Calculated properties

crystal & system & theory & remark & result \\
\hline
protolytic elimination of HBr from BBr(OCH$_{3}$)$_{2}$ + CH$_{3}$OH to form B(OCH$_{3}$)$_{3}$ in the gas phase & - & ωB97M-V//ωB97X-D3(BJ) & - & Eckart transmission coefficient for the highest-energy transition state at 100 °C 1; Eckart transmission coefficient for the highest-energy transition state at 200 °C 1; Eckart transmission coefficient for the highest-energy transition state at 300 °C 1; Eckart transmission coefficient for the highest-energy transition state at 400 °C 1 \\
gas-phase reaction Hf(CH3O)(MeCp)2(CH3) + cyclo[CH2SiH2CH2SiH2] → Hf(CH2SiH2CH2SiH2(cyclo[CHCHCHCHC(CH3)]))(CH3O)(MeCp)(CH3) & second reactant: a molecular model of a carbosilane ring of two Si; surface modeled: a low-k organosilicate & ωB97M-V//ωB97X-D3(BJ) & another of the model's groups binds in the highest saddle, which may lie too low & Eckart transmission coefficient for the highest-energy transition state at 100 °C 1; Eckart transmission coefficient for the highest-energy transition state at 200 °C 1; Eckart transmission coefficient for the highest-energy transition state at 300 °C 1; Eckart transmission coefficient for the highest-energy transition state at 400 °C 1 \\
reaction of Rh(C5H7O2)(cod) with SiH$_{2}$I$_{2}$ in the gas phase to give Rh(cod)I and SiH$_{2}$IOC(CH$_{3}$)(CHC(CH$_{3}$)(O)) & acac: acetylacetonate, cod: 1,5-cyclooctadiene & ωB97M-V//ωB97X-D3(BJ) & - & Eckart transmission coefficient for the highest-energy transition state at 100 °C 1; Eckart transmission coefficient for the highest-energy transition state at 200 °C 1; Eckart transmission coefficient for the highest-energy transition state at 300 °C 1; Eckart transmission coefficient for the highest-energy transition state at 400 °C 1 \\
gas-phase protolysis Si(CH3)(N(CH3)2)(NH2)2 + NH3 → Si(N(CH3)2)(NH2)3 + CH4 & - & ωB97M-V//ωB97X-D3(BJ) & - & Eckart transmission coefficient for the highest-energy transition state at 100 °C 2.9; Eckart transmission coefficient for the highest-energy transition state at 200 °C 1.8; Eckart transmission coefficient for the highest-energy transition state at 300 °C 1.5; Eckart transmission coefficient for the highest-energy transition state at 400 °C 1.3 \\
protolytic ligand substitution of RhF$_{6}$(g) with CH$_{3}$C(O)OH(g) that produces Rh(CH$_{3}$C(O)O)F$_{5}$(g) and releases HF(g) & - & ωB97M-V//ωB97X-D3(BJ) & - & Eckart transmission coefficient for the highest-energy transition state at 100 °C 1; Eckart transmission coefficient for the highest-energy transition state at 200 °C 1; Eckart transmission coefficient for the highest-energy transition state at 300 °C 1; Eckart transmission coefficient for the highest-energy transition state at 400 °C 1 \\
SiF$_{4}$ + SiHCl$_{3}$ → SiCl$_{3}$SiF$_{3}$ + HF (silylation, gas phase) & - & ωB97M-V//ωB97X-D3(BJ) & - & Eckart transmission coefficient for the highest-energy transition state at 100 °C 2.5; Eckart transmission coefficient for the highest-energy transition state at 200 °C 1.7; Eckart transmission coefficient for the highest-energy transition state at 300 °C 1.4; Eckart transmission coefficient for the highest-energy transition state at 400 °C 1.3 \\
the gas-phase protolysis WO2Cl2 + H2O2 → WO2(OOH)Cl + HCl & - & ωB97M-V//ωB97X-D3(BJ) & - & Eckart transmission coefficient for the highest-energy transition state at 100 °C 1.4; Eckart transmission coefficient for the highest-energy transition state at 200 °C 1.2; Eckart transmission coefficient for the highest-energy transition state at 300 °C 1.2; Eckart transmission coefficient for the highest-energy transition state at 400 °C 1.1 \\
protolytic elimination of HF from WOCl$_{3}$F + HCl to form WOCl$_{4}$ in the gas phase & - & ωB97M-V//ωB97X-D3(BJ) & - & Eckart transmission coefficient for the highest-energy transition state at 100 °C 1.1; Eckart transmission coefficient for the highest-energy transition state at 200 °C 1.1; Eckart transmission coefficient for the highest-energy transition state at 300 °C 1.1; Eckart transmission coefficient for the highest-energy transition state at 400 °C 1 \\
the gas-phase insertion SiHCl3 + SiHCl → SiH2ClSiCl3 & - & ωB97M-V//ωB97X-D3(BJ) & - & Eckart transmission coefficient for the highest-energy transition state at 100 °C 1; Eckart transmission coefficient for the highest-energy transition state at 200 °C 1; Eckart transmission coefficient for the highest-energy transition state at 300 °C 1; Eckart transmission coefficient for the highest-energy transition state at 400 °C 1 \\
gas-phase reaction of Pt(CH$_{3}$)$_{2}$(COD) and TiCl$_{4}$ yielding Pt(CH$_{3}$)(COD)Cl and Ti(CH$_{3}$)Cl$_{3}$ & cod: 1,5-cyclooctadiene & ωB97M-V//ωB97X-D3(BJ) & - & Eckart transmission coefficient for the highest-energy transition state at 100 °C 1; Eckart transmission coefficient for the highest-energy transition state at 200 °C 1; Eckart transmission coefficient for the highest-energy transition state at 300 °C 1; Eckart transmission coefficient for the highest-energy transition state at 400 °C 1 \\
the gas-phase protolysis PtF6 + HN(CH3)2 → Pt(N(CH3)2)F5 + HF & - & ωB97M-V//ωB97X-D3(BJ) & - & Eckart-barrier tunnelling transmission coefficient at 100 °C for the highest saddle point along the triplet reaction path 1; Eckart-barrier tunnelling transmission coefficient at 200 °C for the highest saddle point along the triplet reaction path 1; Eckart-barrier tunnelling transmission coefficient at 300 °C for the highest saddle point along the triplet reaction path 1; Eckart-barrier tunnelling transmission coefficient at 400 °C for the highest saddle point along the triplet reaction path 1 \\